{"compound": "CH3COOH(aq) + SiF(OH)2(OSiH3)(aq) → SiF(OH)2(OC(O)(CH3))(aq) + SiH3(OH)(aq)", "system": "undissociated molecules at 1 mol/L in pure water, no explicit solvent", "method": "DLPNO-CCSD(T)/CBS//B3LYP-D4 plus ωB97M-V/SMD solvation", "remark": "checked against only a few measurements", "ΔG of reaction (25 °C) [kJ/mol]": 32.4}
{"compound": "reaction in water with HF and SiF2(NH2)(N(SiH3)2) as reactants and SiF3(NH2) and SiH3(NHSiH3) as products", "system": "undissociated molecules at 1 mol/L in pure water, no explicit solvent", "method": "r²SCAN-D4/SMD//B3LYP-D4", "remark": "checked against only a few measurements; the continuum hydrates HF too weakly", "ΔG of reaction (25 °C) [kJ/mol]": -72.3}
{"compound": "reaction in water with HCl and Nb(O)(OH)2(NHNb(O)(OH)2) as reactants and Nb(O)(OH)2(NH2) and Nb(O)Cl(OH)2 as products", "system": "undissociated molecules at 1 mol/L in pure water, no explicit solvent", "method": "PBE0-D3(BJ)/SMD//B3LYP-D4", "remark": "checked against only a few measurements", "ΔG of reaction (25 °C) [kJ/mol]": -86.2}
{"compound": "aqueous-phase reaction between H2O2 and Ge(OH)(GeH3)3 forming H2O and Ge(OOH)(GeH3)3", "system": "undissociated molecules at 1 mol/L in pure water, no explicit solvent", "method": "ωB97M-V/SMD//B3LYP-D4", "remark": "checked against only a few measurements", "ΔG of reaction (25 °C) [kJ/mol]": 1.9, "ΔE_rxn (electronic) [kJ/mol]": -10.2}
{"compound": "aqueous-phase reaction between Cl2 and Si(OH)3(SiH3) forming SiCl(OH)3 and SiH3Cl", "system": "undissociated molecules at 1 mol/L in pure water, no explicit solvent", "method": "r²SCAN-D4/SMD//B3LYP-D4", "remark": "checked against only a few measurements", "ΔG of reaction (25 °C) [kJ/mol]": -388.1}
{"compound": "the aqueous reaction HF + Nb(O)(OH)2(NHNb(O)(OH)2) → Nb(O)(OH)2(NH2) + Nb(O)F(OH)2", "system": "undissociated molecules at 1 mol/L in pure water, no explicit solvent", "method": "DLPNO-CCSD(T)/CBS//B3LYP-D4 plus ωB97M-V/SMD solvation", "remark": "checked against only a few measurements; the continuum hydrates HF too weakly", "ΔG of reaction (25 °C) [kJ/mol]": -103.2}
{"compound": "HCl + In(OH)2(NHInF(OH)(H2O))(H2O) → In(OH)2(NH2)(H2O) + InFCl(OH)(H2O) in aqueous solution", "system": "undissociated molecules at 1 mol/L in pure water, no explicit solvent", "method": "DLPNO-CCSD(T)/CBS//B3LYP-D4 plus ωB97M-V/SMD solvation", "remark": "checked against only a few measurements", "ΔG of reaction (25 °C) [kJ/mol]": -78.5}
{"compound": "the aqueous reaction H2O + SiH2(GeH3)2 → SiH(OH)(GeH3)2 + H2", "system": "undissociated molecules at 1 mol/L in pure water, no explicit solvent", "method": "PBE0-D3(BJ)/SMD//B3LYP-D4", "remark": "checked against only a few measurements", "ΔG of reaction (25 °C) [kJ/mol]": -37.1}
{"compound": "process Hf(OH)3(OHf(OH)3) + H2O → Hf(OH)4 + Hf(OH)4 under aqueous conditions", "system": "undissociated molecules at 1 mol/L in pure water, no explicit solvent", "method": "r²SCAN-D4/SMD//B3LYP-D4", "remark": "checked against only a few measurements", "ΔG of reaction (25 °C) [kJ/mol]": 6.4}
{"compound": "HF + Y(OH)2(OHf(OH)3)(H2O) → HfF(OH)3 + Y(OH)3(H2O) in aqueous solution", "system": "undissociated molecules at 1 mol/L in pure water, no explicit solvent", "method": "r²SCAN-D4/SMD//B3LYP-D4", "remark": "checked against only a few measurements; the continuum hydrates HF too weakly", "ΔG of reaction (25 °C) [kJ/mol]": -41.5}
{"compound": "aqueous reaction H2O + H6N2O2Si2 (SMILES O[Si]1(O)N[SiH2]N1) → Si(OH)3(NHSiH2NH2)", "system": "undissociated molecules at 1 mol/L in pure water, no explicit solvent", "method": "r²SCAN-D4/SMD//B3LYP-D4", "remark": "checked against only a few measurements", "ΔG of reaction (25 °C) [kJ/mol]": -98.2}
{"compound": "reaction in water with HF and Si(OH)3(OGa(OH)2(H2O)) as reactants and SiF(OH)3 and Ga(OH)3(H2O) as products", "system": "undissociated molecules at 1 mol/L in pure water, no explicit solvent", "method": "ωB97M-V/C-PCM//B3LYP-D4", "remark": "checked against only a few measurements", "ΔG of reaction (25 °C) [kJ/mol]": -15.3}